Simulation summary

## conversion of ZnCl* + H* to Zn* + HCl* over the molybdenum (110) surface
rev-vdW-DF2 results
remark: this method puts whole depositions too far uphill
reaction energy with each species adsorbed separately: 1.85 eV

## splitting of Ru(CO)₄* into co-products Ru(CO)₃* and CO* on the (0001) face of ruthenium
optB88-vdW//rev-vdW-DF2 results
remark: this method puts whole depositions too far uphill
reaction energy with each species adsorbed separately: -0.59 eV

## CpTiCl3* + Al(CH₃)₂Cl* → CpTiCl2* + Al(CH₃)₂Cl₂* on the Al-terminated Al₃Ti(110) surface
r2SCAN+rVV10//rev-vdW-DF2 results
remark: this method puts whole depositions too far uphill; may include the slab's own magnetism; an adsorbate has partly split
reaction energy with each species adsorbed separately: -1.00 eV